Calculated properties

[PBEsol on HSE06 geometries] aluminum nitride (AlN), complex formed by a calcium atom occupying an aluminum lattice site and a calcium atom occupying an aluminum lattice site (Ca_Al–Ca_Al), charge -1, spin 1/2, about Cs symmetry, nucleus: N with 4 Al at 1.87 to 1.91 Å, 2.83 Å from the atom with the most spin, mean of 2 alike: isotropic hyperfine parameter A_iso of ¹⁴N = 2.48 MHz, ¹⁴N dipolar HFCC A_dip (A∥ = A_iso + 2A_dip) = 3.11 MHz, ¹⁴N NQCC = 0.17 MHz, Voronoi spin population of the atom = 0.057 electrons
[DD-PBE0 on HSE06 geometries] h-boron nitride [P6₃/mmc], complex formed by interstitial hydrogen and a silicon atom occupying a boron lattice site (Hᵢ–Si_B), at the measured lattice, charge +1, spin 1/2, about Cs symmetry, nucleus: N with 1 H at 1.03 Å, 2 B at 1.52 Å and 1 Si at 1.80 Å, 1.8 Å from the atom with the most spin (remark: this charge is never the stable one): isotropic hyperfine parameter A_iso of ¹⁴N = 37.2 MHz, ¹⁴N dipolar HFCC A_dip (A∥ = A_iso + 2A_dip) = 3.11 MHz, ¹⁴N NQCC = 1.74 MHz, Voronoi spin population of the atom = 0.061 electrons
[r2SCAN on HSE06 geometries] gallium nitride (GaN), complex formed by interstitial fluorine and a zinc atom occupying a gallium lattice site (Fᵢ–Zn_Ga), charge -1, spin 1/2, about Cs symmetry, nucleus: N with 4 Ga at 1.94 to 1.96 Å, 2.76 Å from the atom with the most spin (remark: in a test radical the isotropic part was over 25% off the all-electron value): isotropic hyperfine parameter A_iso of ¹⁴N = 15.0 MHz, ¹⁴N dipolar HFCC A_dip (A∥ = A_iso + 2A_dip) = 4.33 MHz